Calculated properties

DFT (PBE) run on InAl5AsSb5 [Cm, monoclinic] finished: ΔHf = -0.19 eV/atom
rVV10 run on cupric fluoride (CuF2) [Pbca, orthorhombic], -0.5% uniaxial strain along [100] finished: net magnetic moment μ = 0.00 Bohr magnetons per atom
PBE+D3 run on AsP, sheet, +0.75% biaxial strain in its plane finished: IP = 4.59 eV
DFT (PBE) run on Sc2TaNbSe6 [R3], +1% biaxial strain in the (0001) plane finished: out-of-plane strain ε⊥ for the (0001) orientation = -0.810 %